{"compound": "(010) Cu2Ti surface", "space_group": "Cmcm", "system": "9.0 Å thick film", "method": "HSEsol", "density of states within about 0.4 eV of the Fermi energy [states/eV per atom]": 0.432}